Simulation summary

| Crystal | Space group | Functional | Result |
|---|---|---|---|
| NdGaTe2 | P2_1/m, no. 11 | r2SCAN+rVV10 | shear modulus of elasticity 36 GPa; E 89 GPa |
| Sc5CN4 | I4/m | r²SCAN | D_calc 4.17 g/cm3; energy relative to the most stable decomposition products 100 meV per atom; cohesive energy (E_coh) 6.45 eV/atom; DOS at the Fermi level 0.28 per eV per atom |